We ran PBEsol on HSE06 geometries on interstitial Re in diamond cubic Si in Fd-3m (charge -1, spin 1, about Td symmetry, nucleus: Re with 10 Si at 2.46 to 2.71 Å, part of the defect and with the most spin) (remark: sensitive to the k-mesh) and found that its N↑ − N↓ in the atom's Voronoi cell is 0.297 electrons.